Computed values

We ran DFT (r2SCAN) on Fr<sub>3</sub>Y<sub>2</sub>LuS<sub>6</sub> (#12) and found that its calculated band gap is 2.5 eV.
We ran DFT (r2SCAN) on the (110) surface of Ti2NbIn (Fm-3m) (4.6 Å film) and found that its calculated band gap is 0.0 eV.
When the Rh<sub>2</sub>ZnIn<sub>5</sub> (001) surface (#84) (7.1 Å slab) is calculated with HSE03, the calculated band gap is 0.0 eV.
When the MgNi<sub>2</sub>In<sub>4</sub> (10-11) surface (#166) (11.1 Å slab) is calculated with DFT (PBEsol), the calculated band gap is 0.0 eV.
When the (101) surface of TlAlPo2 (I4/mcm) (8.1 Å film) is calculated with HSE12, the calculated band gap is 1.7 eV.
When the Na<sub>2</sub>Li<sub>2</sub>NpO<sub>5</sub> (010) surface (#8) (6.7 Å slab) is calculated with hybrid DFT (HSE06), the calculated band gap is 3.4 eV.
We ran GW (G₀W₀@r²SCAN) on an atomically thin sheet of WMoO<sub>6</sub> (#6) (1L) and found that its calculated band gap is 3.2 eV.
We ran hybrid DFT (HSE06) on the Ag<sub>2</sub>GeS<sub>2</sub>Se (110) surface (#36) (6.0 Å slab) and found that its calculated band gap is 2.8 eV.
When the Mn<sub>3</sub>Ga<sub>4</sub> (0001) surface (#166) (13.0 Å slab) is calculated with HISS, the calculated band gap is 0.0 eV.
When the MgPdGa (10-10) surface (#189) (14.9 Å slab) is calculated with vdW-DF-cx, the calculated band gap is 0.0 eV.
When the WZnAl<sub>2</sub> (100) surface (#119) (5.5 Å slab) is calculated with DFT (r2SCAN), the calculated band gap is 0.0 eV.
We ran hybrid DFT (HSE06) on ZrAg2 (I4/mmm) and found that its calculated band gap is 0.0 eV.
When the BeZn<sub>2</sub>STe<sub>2</sub> (10-10) surface (#186) (10.4 Å slab) is calculated with HSE12+SOC, the calculated band gap is 2.5 eV.
When the Sr<sub>2</sub>IrZn (11-20) surface (#160) (15.1 Å slab) is calculated with hybrid DFT (HSE06), the calculated band gap is 0.0 eV.
We ran r²SCAN+rVV10 on Ga5As2Sb3 (I-4m2) and found that its calculated band gap is 0.5 eV.
When the (001) surface of Mn6Co5Ni (Immm) (6.0 Å film) is calculated with hybrid DFT (HSE06), the calculated band gap is 0.0 eV.
We ran hybrid DFT (HSE06) on Cu<sub>2</sub>CdSiTe<sub>4</sub> (#39) and found that its calculated band gap is 0.0 eV.
We ran DFT (r2SCAN) on V<sub>4</sub>GaPb (#123) and found that its calculated band gap is 0.0 eV.
When the YCu<sub>2</sub>Zn (100) surface (#62) (3.4 Å slab) is calculated with DFT (PBEsol), the calculated band gap is 0.0 eV.
We ran HSE12s on the Cs<sub>3</sub>TaO<sub>4</sub> (100) surface (#121) (6.1 Å slab) and found that its calculated band gap is 4.1 eV.
We ran DFT (PBEsol) on Sr<sub>4</sub>PbS<sub>5</sub> (#87) and found that its calculated band gap is 2.2 eV.
When the TaPt<sub>8</sub> (110) surface (#139) (5.9 Å slab) is calculated with DFT (r2SCAN), the calculated band gap is 0.0 eV.
We ran hybrid DFT (HSE06) on the (100) surface of LaCu2P2 (I4/mmm) (5.8 Å film) and found that its calculated band gap is 0.0 eV.
When the (100) surface of LiO2 (Pbca) (7.7 Å film) is calculated with DFT (r2SCAN), the calculated band gap is 0.0 eV.
We ran hybrid DFT (HSE06) on the (100) surface of BaPdSiGe2 (I4mm) (4.5 Å film) and found that its calculated band gap is 0.0 eV.
When an atomically thin sheet of YSiTe<sub>3</sub> (#162) (1L) is calculated with HISS, the calculated band gap is 1.9 eV.
We ran hybrid DFT (HSE06) on the AgBiSF<sub>2</sub> (100) surface (#63) (7.6 Å slab) and found that its calculated band gap is 3.9 eV.
When a (111) thin film of molybdenum dioxide (approximately 8 Å thick) is calculated with HSEsol, the calculated band gap is 2.2 eV.
When a (11-20) thin film of palladium diselenide (thickness of about 8 Å, with substitution of the outermost Pd by Mo) is calculated with SOGGA, the calculated band gap is 0.0 eV.
When Ti<sub>2</sub>TaNbTe<sub>2</sub> (#99) is calculated with HSE06+D3(BJ), the calculated band gap is 0.0 eV.
When the (11-20) surface of RbMgCrBr6 (P312) (6.6 Å film) is calculated with r²SCAN+rVV10, the calculated band gap is 1.4 eV.
We ran DFT (LDA) on YNpSb2 (P4/mmm) and found that its calculated band gap is 0.0 eV.